Simulation summary

| compound | space group | system | theory | result |
|---|---|---|---|---|
| Cs3C8 | No. 187 | - | r2SCAN+rVV10 | V/N 29.9 Å³ per atom |
| Ba2MgTe3 | Pnma | (111) surface | DFT-r2SCAN | E_surf 0.45 J m⁻² |
| Ti2CoAl3 | No. 123 | (001)-oriented surface | DFT-r2SCAN | E_surf 2.20 J m⁻² |
| BeGa2GeAs4 | No. 121 | - | DFT-r2SCAN | V/N 21.3 Å³ per atom |